Computed values

We ran rev-vdW-DF2//r2SCAN+rVV10 on the etch step (*Si)GeCl3 + *Si-Cl → *Si-*Si + GeCl4(g), where the two that stay were already bonded before the step (GeCl4 leaving, with a neighbour's Cl; once the site has reacted with 2 Cl2; Ge in place of the reacting Si atom) on Si(100)-(2×1) slab fully Cl-capped at the dimers, one Cl per dimer atom (1.18 nm² cell) (remark: r2SCAN+rVV10 missed its lab check on barriers; includes the strain of a crowded layer) and found that its reverse barrier from the adsorbed products is 0.45 eV.